Computed values

crystal, symmetry, system, functional, result
MnNi₂P, "Fm3̄m, #225", -, LDA, calculated band gap Eg 0.00 eV
RuCoNiAl6, P3m1, -, SevenNet-l3i5 (machine-learned potential), elastic stiffness c44 18.54 GPa
MoSiC₂, "P3m1, #156", "biaxial ε∥ = +2%, (101̄0) plane", WC, average electron speed at the Fermi level 3.449 10⁵ m/s
Al₂Ga₄P₃As₃, "P1, #1", -2% axial strain in the [010] direction, PBEsol, cell volume per atom 21.2 Å3/atom
TiTa₈AlC₆, "P6̄m2, #187", -3% axial strain in the [112̄0] direction, r2SCAN, cell volume per atom 12.8 Å3/atom
TaNb2C3, Immm, -, PBE, "near-Fermi-level density of states (DOS, window half-width ≈ 0.2 eV) 0.340 states/eV per atom; free-carrier plasma energy averaged over all directions 7.063 eV; orientationally averaged ρλ figure of merit 8.073 10⁻¹⁶ Ω m²"
β-tin germanium, -, -, revPBE+D3(BJ), "near-Fermi-level density of states (DOS, window half-width ≈ 0.2 eV) 0.383 states/eV per atom; average electron speed at the Fermi level 13.64 10⁵ m/s"
Pb₂SnTiO₆, "P4mm, #99", -, r2SCAN, effective mass of electrons 0.53 mₑ